Q: What does r2SCAN give for orthorhombic ordered Hg0.25Zn0.75S [Pmn21, No. 31]?
A: The calculated non-polar reference's band gap is 1.68 eV.

Task: estimate the r2SCAN result for tetragonal ordered PbZr0.5Ti0.5O3 [I4mm, No. 107].
Answer: calculated non-polar reference's band gap 2.75 eV

Q: What does r2SCAN give for orthorhombic LaInOSe2 [Aem2, No. 39]?
A: The calculated non-polar reference's band gap is 1.19 eV.

Task: estimate the r²SCAN+U result for BaFe2Nb2O9 [Fmm2].
Answer: calculated non-polar reference's band gap 1.70 eV

Q: What does r2SCAN give for triclinic SrMoON2 [P1, No. 1]?
A: The calculated non-polar reference's band gap is 0.54 eV.

Task: estimate the r2SCAN result for LuBiO3 [R3c].
Answer: calculated non-polar reference's band gap 1.91 eV

Q: What does r²SCAN+U give for trigonal CeSiBO5 [P31, No. 144]?
A: The calculated non-polar reference's band gap is 1.97 eV.

Task: estimate the r2SCAN result for TmAgS2 [I41md] (remark: 4f levels left out).
Answer: calculated non-polar reference's band gap 1.16 eV

Q: What does r2SCAN give for tetragonal ordered Cd0.8Zn0.2O [I4, No. 79]?
A: The calculated non-polar reference's band gap is 0.22 eV.

Q: What does r²SCAN+U give for orthorhombic barium manganese fluoride (BaMnF4) [Cmc21, No. 36]?
A: The calculated non-polar reference's band gap is 3.84 eV.

Q: What does r2SCAN give for α-lithium hexafluoroaluminate?
A: The calculated non-polar reference's band gap is 9.05 eV.

Q: What does r2SCAN give for Ruddlesden-Popper Ca3Ti2O7?
A: The calculated non-polar reference's band gap is 2.68 eV.